Simulation summary

Formula	Symmetry	Theory	Maximum thickness-shear electromechanical coupling coefficient k² [%]	Largest thin-film piezoelectric coefficient e31,f [C/m2]	(e31,f²/ε)_max [GPa]
MgAgP	F-43m, cubic	DFT (r2SCAN)	0.7	0.24	0.31
MnRhSnO6	P4_2nm, tetragonal	PBEsol+U	0.0	0.09	0.04
LaScO2S	P4mm, tetragonal	DFT (r2SCAN)	2.4	0.36	1.3
Ca2CrVO7	Cm	r2SCAN+U and HSE06	3.1	0.42	1.9
SrCaTeSe	R3m	r2SCAN+rVV10 and r2SCAN	0.2	0.06	0.04
InAl7N8	Cm, monoclinic	DFT (r2SCAN)	6.2	0.96	10.4
La4O4Se2S	Amm2, orthorhombic	DFT (r2SCAN)	19.2	1.63	8.4
In3AlN4	Cm, monoclinic	DFT (r2SCAN)	6.4	0.93	7.7
bastnäsite (Ce(CO3)F)	-	r2SCAN+U and HSE06	8.0	0.95	8.3
Hg(OH)F	P212121	DFT (r2SCAN)	0.1	0.06	0.05
GaRuSbO6	P4_2nm, tetragonal	r2SCAN and HSE06	0.1	0.12	0.12
wurtzite BeS	-	DFT (r2SCAN)	0.4	0.18	0.51